monoclinic GaSn3C3N (space group Pm) was studied in DFT-r2SCAN, where its calculated direct band gap equals 0.782 eV.
Within r2SCAN+D3(BJ), tetragonal MgCuAgHfTe4 (space group I-4) (remark: doubtful) is found to have an average electron effective mass of 0.47 m_e.
hexagonal BaAuP (space group P6_3/mmc) was studied in PET-MAD-S 1.6 (machine-learned potential), where its formation enthalpy equals -1.05 eV/atom.
tetragonal ordered MgS0.8Te0.2 (space group I-4m2) (biaxial ε∥ = +0.75%, (001) plane) was studied in SevenNet-0 (machine-learned potential), where its frequency of the lowest Γ-point optical mode (negative values denote imaginary frequencies) equals 50.32 cm^-1.